Computed values

optB88-vdW predicts that Ta3TiC4 (Pmmm) has a calculated band gap of 0.0 eV. PET-MAD-S 1.6 (machine-learned potential) predicts that hexagonal gallium phosphide (+3.6% shear strain between [11-20] and [0001]) has an E(ε) − E(0) of 3.497 meV/atom and a shearing stress of 1.537 GPa. GGA-PBE predicts that AlB2-type tantalum diboride has a product of resistivity and electron mean free path in the ab plane of 5.881 10⁻¹⁶ Ω m² and a ρλ product along [001] of 5.695 10⁻¹⁶ Ω m². GGA-PBE predicts that Mo6WC7 (Cm) (+2% biaxial strain in the (100) plane, other dimensions held) (remark: doubtful) has an E(ε) − E(0) of 20.70 meV/atom. r2SCAN meta-GGA gives Bi4S3Te3 (C2/m) (remark: doubtful: it includes the strain energy of another functional's geometry) a heat of formation of -0.3 eV per atom. MACE-MPA-0 (machine-learned potential) gives Mg2Sr2Li2O5 (P-3m1) a heat of formation of -2.5 eV per atom. PBE+D3(BJ) gives SnSeTe (P3m1) an average DOS within approximately ±0.2 eV of the Fermi level of 0.507 states/eV per atom, a C11 of 78.70 GPa, a C12 of 39.28 GPa, a C13 of 47.75 GPa, a C33 of 62.77 GPa and a C44 of -0.23 GPa. SCAN predicts that TiNbN2 (P4/mmm) (+1.6% uniaxial strain along [001]) (remark: doubtful: the k-mesh, or the interpolation on it, may be too coarse) has an average DOS within approximately ±0.2 eV of the Fermi level of 0.468 states/eV per atom and a mean magnitude of the group velocity on the Fermi surface of 7.591 10⁵ m/s. GGA-PBEsol predicts that Ga2In2As3Sb (Cm) (-4.5% biaxial strain in the (001) plane, other dimensions held) has a calculated band gap of 0.0 eV. LAK gives V2Pb3O7 (I4/mmm) (remark: doubtful: it includes the strain energy of another functional's geometry) a heat of formation of -2.0 eV per atom. rev-vdW-DF2 gives Ge4SSe2Te (Pm) (+2% uniaxial strain along [100]) a calculated band gap of 0.7 eV. GGA-PBEsol predicts that magnesium orthogermanate (P-3m1) has a crystal density of 3.977 g/cm^3, an average nearest-neighbor distance ⟨dNN⟩ of 1.855 Å, an a-axis length of 6.004 Å, a lattice parameter c of 4.955 Å and a mean Ge-site bond distance (CN = 4) of 1.776 Å. As measured, Mg2GeO4 (olivine, Pnma) has a density of 4.029 g/cm³ (single crystal, 298 K). LDA+U predicts that La2Mn2O7 (Fd-3m) has an effective mass of electrons of 0.89 mₑ. r2SCAN meta-GGA gives Al2InSc2N5 (R-3m) (+2% uniaxial strain along [0001]) an E(ε) − E(0) of 6.062 meV/atom and an applied uniaxial stress (σ > 0 for tension) of 9.386 GPa. GGA-PBE predicts that SnSiC2 (P3m1) (on the lattice of PbSiC2) has an effective mass of electrons of 0.33 mₑ. GGA-PBE predicts that Zn4Mn (Im-3m) (remark: not the ground state) has a largest local spin magnetic moment μ_spin of 2.807 μB. r2SCAN meta-GGA gives PbZnCu2S4 (I-4) (remark: doubtful) an average DOS within approximately ±0.2 eV of the Fermi level of 0.216 states/eV per atom. GGA-PBE gives ZrSi3O8 (C2) a calculated band gap of 5.4 eV. GGA-PBE gives Ag2Hf2O5 (P4/mmm) (remark: doubtful) an average DOS within approximately ±0.2 eV of the Fermi level of 0.055 states/eV per atom. PBE+D3(BJ) predicts that Sn4Se3S5 (Cm) has an average volume per atom of 24 Å^3/atom. GGA-PBEsol gives Hf4Mo4CN7 (Amm2) (at 5 GPa) an a-axis length of 4.371 Å, a cell length b of 8.687 Å, a lattice parameter c of 8.865 Å, a crystal density of 11.92 g/cm^3, an average nearest-neighbor distance ⟨dNN⟩ of 2.148 Å and a mean Mo-site bond distance (CN = 6) of 2.196 Å. PBE+D3(BJ) gives HgMgI4 (P-4m2) (-0.75% biaxial strain in the (001) plane) a lowest zone-center optical phonon frequency (negative if imaginary) of 14.94 1/cm. GGA-PBE predicts that MnFePdNi5 (P4/mmm) (remark: doubtful) has an average DOS within approximately ±0.2 eV of the Fermi level of 0.624 states/eV per atom and a spin polarisation near the Fermi level of -41.05 %. PBE+D3(BJ) predicts that CdSbS3 (C2/m) has a hole effective mass mh* harmonically averaged over directions of 0.597 mₑ.